{"formula": "CsAlSiO4", "sg": "Pna21, #33", "xc": "r2SCAN", "averaged Cs self-IFC [N/m]": 31, "averaged Al self-IFC [N/m]": 483, "averaged Si self-IFC [N/m]": 773, "averaged O self-IFC [N/m]": 342}
{"formula": "WTeO6", "sg": "R-3, #148", "xc": "r2SCAN", "averaged W self-IFC [N/m]": 628, "averaged Te self-IFC [N/m]": 696, "averaged O self-IFC [N/m]": 259}